According to r2SCAN+U, W2Cr3Mn3O16 (P1, #1) has an occupation n_3d per Mn atom of 4.8, a band center ε_3d − E_VBM of occupied Mn states of -4.74 eV, an occupation n_3d per Cr atom of 4.1, a band center ε_3d − E_VBM of occupied Cr states of -2.72 eV, an occupation n_5d per W atom of 2.9 and a band center ε_5d − E_VBM of occupied W states of -6.03 eV.
At the DFT-r2SCAN level, ZnIrCoTa (F-43m, #216) shows a real permittivity ε′ at 633 nm of 16 and an imaginary dielectric function ε_2(633 nm) of 18.
At the DFT-r2SCAN level, Am2O2Se (P-3m1) shows a volume-specific absorption cross-section σ_abs/V of a small sphere in H₂O (400–700 nm) of 2.8 μm²/μm³ and a volume-specific absorption cross-section σ_abs/V of a small sphere in H₂O (700–1350 nm) of 15 μm²/μm³.
At the r2SCAN+rVV10 level, Bi6La5Ba (C2/m, #12) shows an intraband plasma frequency of 2.37 eV, a root-mean-square Fermi velocity of 4.21 ×10⁵ m/s, a λ × ρ_0 of 41.4 ×10⁻¹⁶ Ω m², a minimum plasma frequency of 2.35 eV, a maximum plasma energy ħω_p of 2.39 eV and a resistivity–mean free path product along the best axis of 40.6 ×10⁻¹⁶ Ω m².
At the DFT-r2SCAN level, ScAsSe (I4/mmm) shows a bulk modulus B of 90 GPa.
At the r2SCAN+SOC level, Li4Na2CsB7O14 (P-1, #2) shows a valence-band spin-splitting energy of 0.00 meV, a linear-in-k valence-band spin-splitting parameter of 0.00 eV Å, a CB spin splitting of 0.00 meV and a spin-splitting parameter α of the conduction band of 0.00 eV Å.
At the r2SCAN+rVV10 level, AgLa4Se2S (P2/m, #10) shows a formation energy from the elements of -1.75 eV/atom.
At the DFT-r2SCAN level, Zr10GeSb6 (P-31m, #162) shows a theoretical band gap with SOC of 0.00 eV.
At the r2SCAN+U level, MnV2O6 (manganese metavanadate) (C2/c, #15) shows an elastic stiffness C11 of 93.5 GPa, an elastic stiffness C12 of 40.6 GPa, an elastic stiffness C13 of 35.6 GPa, an elastic stiffness C22 of 76.6 GPa, an elastic stiffness C23 of 31.6 GPa and an elastic stiffness C33 of 106 GPa.
According to DFT-HSE06, RbTa(PO4)2 (P-3) has a theoretical lowest direct bandgap of 5.42 eV, a theoretical band gap with SOC of 5.27 eV and a theoretical spin-orbit-corrected direct band-gap energy of 5.30 eV.
At the r2SCAN+rVV10 level, ordered Zr0.75Ti0.25S2 (R-3m, #166) shows a Pugh's ductility index (B/G) of 1.90, a longitudinal wave speed c_L of 4.21 km s⁻¹, a v_t of 2.34 km s⁻¹, a Debye sound velocity v_D of 2.61 km s⁻¹, a Θ_D of 275 K and a lower limit of lattice thermal conductivity of 0.62 W/mK.
According to r2SCAN+rVV10 shifted to the HSE06 gap, C14H12O6S3 (C2/c) has a static index of refraction (electronic only) of 1.90, an ε_inf of 3.63, a refractive index at 589 nm of 2.09, a birefringence Δn at long wavelengths of 0.594, a birefringence Δn at 589 nm of 0.956 and a direct absorption edge (α = 1 μm⁻¹) of 2.47 eV.
According to r2SCAN+U+rVV10, V2NiF12 (P-1, #2) has a μ_Ni of 1.75 Bohr magnetons.
At the DFT-r2SCAN level, CuPtFe2 (P4/mmm, #123) shows a volume-specific absorption cross-section σ_abs/V of a small sphere in H₂O (400–700 nm) of 16 μm²/μm³ and a volume-specific absorption cross-section σ_abs/V of a small sphere in H₂O (700–1350 nm) of 3.8 μm²/μm³.
At the r2SCAN+U level, CrMn2O6 (P-31m, #162) shows an imaginary part of the interband dielectric function at 3 eV of 4.4 and an imaginary part of the interband dielectric function at 5 eV of 10.
At the r2SCAN+rVV10 level, ZnBa2Si2S7 (C2/c, #15) shows a mean Ba Bader volume of 27.8 Å³, a mean Zn Bader volume of 12.7 Å³, a mean Si Bader volume of 6.0 Å³ and a mean S Bader volume of 31.4 Å³.
According to r2SCAN+rVV10, VFeSe2 (P-4m2, #115) has a bulk modulus B of 30 GPa.
According to r2SCAN+U, Mn4NiO8 (C2/m, #12) has a hole mass 22° off the ab-plane normal of 1.1 m_e, a [10−1] hole mass of 4.3 m_e and an effective hole mass parallel to b of 5.4 m_e.
At the DFT-r2SCAN level, PtRh5Zr6 (Immm, #71) shows a width of the hyperbolic region of 0.00 eV and an absorptive part ε_2 of the interband dielectric function averaged from 800 to 2500 nm of 42.
At the DFT-r2SCAN level, umangite (Cu3Se2) shows an occupation n_3d per Cu atom of 9.7, a normalized first moment of the occupied Cu 3d projected density of states about E_F of -2.61 eV, an occupation n_4p per Se atom of 4.8 and a normalized first moment of the occupied Se 4p projected density of states about E_F of -4.00 eV.
At the DFT-r2SCAN level, Zn5AuLa6 (Immm, #71) shows a total DOS at the Fermi energy calculated with SOC of 0.96 per eV per atom.
According to DFT-HSE06, C14H13N5O5S (P-1) has a theoretical energy gap of 3.37 eV.
At the DFT-r2SCAN level, Sn2WTi8 (Immm, #71) shows an average partial charge on titanium by Bader partitioning of 0.79 e, an average partial charge on tungsten by Bader partitioning of -2.60 e and an average partial charge on tin by Bader partitioning of -1.87 e.
At the DFT-HSE06 level, K2YF5 (potassium yttrium pentafluoride) (Pnma, #62) shows a theoretical lowest direct bandgap of 9.22 eV and a theoretical band gap with SOC of 9.22 eV.
At the r2SCAN+rVV10 level, NaPu2Cl6 (P42/mnm) shows a μ_Pu of 5.11 Bohr magnetons.
At the DFT-r2SCAN level, Cr3As (Pm-3n, #223) shows a volume of 13.1 Å³/atom.
At the DFT-HSE06 level, Tc2Br3F3 (P2/c) shows a theoretical energy gap of 2.49 eV.
According to r2SCAN+rVV10 shifted to the HSE06 gap, NaN2H6Br (C2/c, #15) has a refractive index at 589 nm for light polarized nearly perpendicular to the ab plane of 1.56, a refractive index at 589 nm in a direction 6° from the a axis of 1.59 and a refractive index along the b axis at 589 nm of 1.59.
At the r2SCAN shifted to the HSE06 gap level, GaBe2CsF8 (R-3m, #166) shows a RI at 589 nm (polarization ⊥ c) of 1.37 and a refractive index n_c at 589 nm of 1.38.
At the DFT-r2SCAN level, GaNiSc (C2/m, #12) shows a maximum ρλ over the transport axes of 18.9 ×10⁻¹⁶ Ω m².
According to DFT-r2SCAN, Ag7Sb (Fm-3m, #225) has a total DOS at the Fermi energy calculated with SOC of 0.22 per eV per atom.
According to DFT-r2SCAN, Ga2RhHf2 (C2/m, #12) has a volume of 17.6 Å³/atom.